DFT results

cubic diamond (carbon), germanium at a substitutional site adjacent to the vacancy, charge +1, spin 1/2, about C2h symmetry, nucleus: C with 4 C at 1.53 to 1.56 Å, 1.53 Å from the atom with the most spin, mean of 2 alike by DD-PBE0 on HSE06 geometries => ¹³C Fermi contact term a -7.29 MHz, ¹³C anisotropic hyperfine parameter b (A∥ = a + 2b) 0.79 MHz, site spin magnetisation (Voronoi-cell integration) 0.000 electrons
3C-carborundum, platinum on the silicon site, 3C polytype, charge -1, spin 3/2, about Td symmetry, nucleus: C with 4 Si at 1.87 to 1.90 Å, 4.77 Å from the atom with the most spin, mean of 12 alike by r2SCAN on HSE06 geometries (remark: in a test radical the isotropic part was over 25% off the all-electron value) => ¹³C Fermi contact term a 8.27 MHz, ¹³C anisotropic hyperfine parameter b (A∥ = a + 2b) 0.91 MHz